Simulation summary

formula  symmetry  system  functional  on-site force constant of C along the softest direction [eV/Å²]  intermediate principal value of the onsite force-constant tensor Φii of the carbon atom [eV/Å²]  on-site spring constant k_max of carbon in the direction of greatest stiffness [eV/Å²]
monoclinic HfO2  P21/c  C replacing Hf, neutral, C relaxed off-center, resembling a vacancy-interstitial pair  r2SCAN  23.5  62.4  78.0